Computed values

[DFT (r2SCAN)] PdMnO2 (R-3m): net spin moment = 0.95 μ_B/atom
[hybrid DFT (HSE06)] CaScZn4 (Pmmm) (remark: without LO-TO splitting): highest-frequency Γ mode without LO–TO splitting = 225 cm-1
[SevenNet-0 (machine-learned potential)] EuAgSeF (P4/nmm): formation energy from the elements = -1.99 eV/atom
[DFT-PBEsol] Ba2P (Pnnm) (remark: without LO-TO splitting): highest-frequency Γ mode without LO–TO splitting = 191 cm-1